Calculated properties

When KGaTe2 in I-42d is calculated with evGW0@r2SCAN, the computed band-gap energy is 2.7 eV. When triclinic C$_8$H$_6$N$_2$O$_2$S$_4$ in No. 2 (at a pressure of 3 GPa) is calculated with HSEsol, the computed band-gap energy is 1.5 eV.